When a Zn atom (bonded to 4 O; 3.79 Å from the defect) at an O vacancy holding two H (charge +2; as one H on metal and a hydroxyl; the missing O was bonded to 2 In and 2 Ga; nearest metals Ga at 1.8 Å, In at 2.0 Å, Ga at 2.4 Å, In at 2.6 Å and In at 3.7 Å) in a-InGaZnO4 cooled at a rate of 270 × 10¹² K/s is calculated with HSE06 on r2SCAN geometries (remark: such values missed their lab check; a learned potential made the glass), the zinc-67 quadrupolar coupling C_Q is 18.0 MHz.